Computed values

At the HSE06 (partly with r2SCAN force constants) + T-matrix and Boltzmann transport level, the point defect N_O in wurtzite beryllia (charge state -1, free-carrier scattering neglected, directionally averaged) (remark: the same calculation in r2SCAN missed its lab check on dopants that give free carriers; the defect's scattering is probably a little low; the change in the bonds probably reaches beyond the atoms calculated) shows a phonon thermal conductivity at 300 K and a defect density of 1 × 10¹⁷ cm⁻³ of 382 W m⁻¹ K⁻¹, a 300 K lattice thermal conductivity at a defect density of 1E18 cm-3 of 382 W m⁻¹ K⁻¹, a phononic thermal conductivity at 300 K with 1 × 10¹⁹ defects per cubic centimetre of 375 W m⁻¹ K⁻¹, a lattice thermal conductivity κL (300 K, 1e20 defects/cm³) of 325 W m⁻¹ K⁻¹ and a κ_lat(300 K) at a defect concentration of 1×10²¹ cm⁻³ of 192 W m⁻¹ K⁻¹.